- NbMnN in I41md, +2% isotropic strain within the (001) plane: PET-OMat-S (machine-learned potential) energy relative to the unstrained cell 10.80 meV/atom, mean in-plane stress, positive in tension 6.591 GPa
- SnSi5 in P21/m, +2% biaxial strain in the (001) plane, other dimensions held: PET-MAD-S 1.6 (machine-learned potential) energy relative to the unstrained cell 9.951 meV/atom, mean in-plane stress, positive in tension 3.449 GPa